DFT results

## RbK4F5 (C2/m)
r2SCAN+D4 results
electron effective mass: 0.53 m_e

## VRh (P4/mmm), (110) surface, 21.0 Å film
HSE06 hybrid DFT results
work function: 4.59 eV

## B$_2$S$_4$Sr (R$\bar{3}$), P-for-S substitution (P$_{\mathrm{S}}$) (2-fold site), substitution level 1/24
HSE12s results
calculated width of the largest electronic gap close to E$_F$: 1.702 eV
calculated highest occupied to lowest unoccupied eigenvalue gap: 1.365 eV
cell spin magnetic moment: 1 Bohr magnetons
largest atomic spin magnetic moment: 0.243 Bohr magnetons

## AlNTi$_2$ (P6$_3$/mmc), Pb-for-Ti substitution (Pb$_{\mathrm{Ti}}$), substitution level 1/16
HSE06 hybrid DFT results
substitution energy: 5.35 eV

## AuCrPt$_6$ (P4/mmm), Ga-for-Au substitution (Ga$_{\mathrm{Au}}$), substitution level 1/4
r2SCAN+rVV10 results
remark: doubtful
cell spin magnetic moment: 10.72 Bohr magnetons

## CHfN$_2$Nb$_3$ (Imm2), (1 0 0)-oriented surface, film thickness 11.0 Å
r2SCAN meta-GGA results
surface energy: 1.85 J m-2

## TaNb15 (Cmmm), neutral O interstitial, 32-atom cell, Nb-rich
TM results
remark: doubtful: it includes the strain energy of another functional's geometry
energy of formation: -4.11 eV

## Nb4MoCN4 (P3m1, no. 156), neutral V_C, calculated in a cell of 40 atoms
r2SCAN meta-GGA results
near-Fermi-level density of states (DOS, window half-width ≈ 0.4 eV): 0.264 states/eV per atom

## Rb2RuI6 (Fm-3m), (111) surface, 6.4 Å film
HSE06 hybrid DFT results
remark: doubtful: it includes the strain energy of another functional's geometry
surface energy: 0.04 J m-2

## MoV$_4$Zr (F$\bar{4}$3m), Cr-for-vanadium substitution (Cr$_{\mathrm{V}}$), substitution level 1/16
DFT (PBEsol) results
near-Fermi-level density of states (DOS, window half-width ≈ 0.4 eV): 1.211 states/eV per atom

## Ga$_3$Y$_2$Zn (P3m1), neutral missing Ga atom (v$_{\mathrm{Ga}}$) (site 1 of 3), 24-site supercell, all Δμ = 0 relative to the elemental phases
DFT (PBEsol) results
remark: doubtful: it relaxed to a cell whose proportions differ from the given one's by over 8%
energy of formation: 1.61 eV

## stannite-type SnHgCu2Te4, S incorporated on the Te sublattice (S_Te), substituted fraction x = 1/16
r2SCAN meta-GGA results
substitution energy: -0.19 eV

## Ca$_5$F$_2$N$_4$Ta (Amm2), neutral interstitial N (N$_{\mathrm{i}}$), 36 atoms/cell
r2SCAN meta-GGA results
maximum host-atom displacement: 0.633 Å

## Ag2Te3 (Immm), (001) surface, 9.9 Å film
r2SCAN+SOC results
calculated band gap E$_g$: 0.00 eV

## PbS$_3$Sr$_2$ (C2/c)
BLYP results
remark: doubtful
electron effective mass: 0.79 m_e

## S$_7$Sn$_4$Te (P3m1), two-dimensional crystal, 2-layer slab
r2SCAN+D3(BJ) results
remark: doubtful
ionization energy: 6.55 eV